| Crystal | Symmetry | Case | Theory | Workfunction [eV] |
|---|---|---|---|---|
| Zr3TaN2 | Cmcm | (100) surface, 11.4 Å film | PBEsol | 3.36 |
| (110) tetragonal AgSn₄Se₅ surface | I4/m | 13.0 Å slab | LDA | 4.65 |
| (110) Heusler HfPd₂Sn surface | - | 9.2 Å slab | PBEsol | 4.28 |
| (101̄0) hexagonal V₂ZnN surface | P6₃/mmc | 7.4 Å slab | PBEsol | 4.18 |